Simulation summary

alpha-quartz GeO2 (P3121), Al on Ge's site next to Si on Ge's site, charge -1; DFT (r2SCAN); Q_O (Bader, single atom at r = 3.5 Å from the defect centre): -1.26 e; Q_Ge (Bader, single atom at r = 3.5 Å from the defect centre): 2.53 e; Q_Ge (Bader, single atom at r = 3.6 Å from the defect centre): 2.51 e; Ge Bader charge averaged over 2 atoms located 3.8 Å from the center of the defect: 2.52 e; Q_Ge (Bader, single atom at r = 4.1 Å from the defect centre): 2.53 e; Q_Ge (Bader, single atom at r = 4.5 Å from the defect centre): 2.50 e
gas-phase ligand exchange Ni(CH2CHCH2)Cp + SiH2I2 → NiCpI + SiH2ICH2CHCH2; ωB97M-V//ωB97X-D3(BJ) (remark: not checked against measurements; part of the path wasn't followed, so the barrier may be higher); enthalpy of the singlet transition state for step 2 of 2 relative to the separated reactants at 298 K: 63.9 kJ mol⁻¹
amorphous InZnO_x (In/Zn = 2/1), O atom (bonded to 4 In at 2.17 to 2.41 Å), non-defective cell, melt-quench realization 8; DFT (r2SCAN) (remark: such values missed their lab check; a learned potential made the glass; the sign means little, as η is near 1); oxygen-17 quadrupolar coupling C_Q: 2.17 MHz; asymmetry ηQ of the quadrupole coupling tensor: 0.94
a-Ga2O3, Ga atom (bonded to 5 O; 3.77 Å from the defect) at an O vacancy holding one H (charge -1; as H on metal; the missing O was bonded to 3 Ga; nearest metals Ga at 1.4 Å, Ga at 1.5 Å, Ga at 2.6 Å, Ga at 2.8 Å and Ga at 3.4 Å); DFT (r2SCAN) (remark: such values missed their lab check; a learned potential made the glass; the structure isn't a minimum in HSE06; metals trap two of the electrons); ⁷¹Ga QCC (C_Q): 19.4 MHz; asymmetry ηQ of the quadrupole coupling tensor: 0.35
gas-phase dissociation HfCl(NMe2)3⁺ → HfCl(NMe2)2 + NMe2⁺ (rearranged); ωB97M-V//ωB97X-D3(BJ) (remark: not checked against measurements); dissociation energy at 0 K: 2.51 eV
entrance-channel complex of the gas-phase RuF5 + SiH3N(CH3)2 → Ru(N(CH3)2)F4 + SiH3F exchange reaction, 2S + 1 = 4; ωB97X-D3(BJ); Si–F distance (bond formed in the reaction): 2.66 Å; bond order (Mayer) of the Si–F bond formed on going from reactants to products: 0.08
amorphous InGaZnO4 with 6.9 OH per nm², N atom (in C8H20N2OTa; bonded to 2 C and Ta) of the adsorbed product of the step O-Ta(NtBu)(NEt2)2* + H2O → O-Ta(NtBu)(NEt2)(OH)* + HNEt2 (earlier: Ta(NtBu)(NEt2)3 binds at O-H and loses NEt2 as HNEt2), coverage 0.86 per nm²; r2SCAN ΔSCF on r2SCAN+rVV10 geometries (remark: its lab check passed, but had no case like this; one small patch, and a learned potential made the glass; the surface is metastable, as it has a lower form; the product may have lower forms); N 1s core ionization energy (relative to the vacuum level of the surface with no adsorbate, calibrated using one experimental peak): 402.00 eV
clean Cu(111) surface, Ru atom (bonded to 8 C, and to Cu of the surface) of intact adsorbed RuCpEt(CO)2, areal coverage of 1.14 per square nanometer; RPBE ΔSCF on r2SCAN+rVV10 geometries (remark: its lab check passed, but had no case like this; its calibration, in a metal, may not carry over; less sure for a transition metal in a compound); Ru 3d5/2 BE (vs. EF, one-point calibration to experiment): 280.68 eV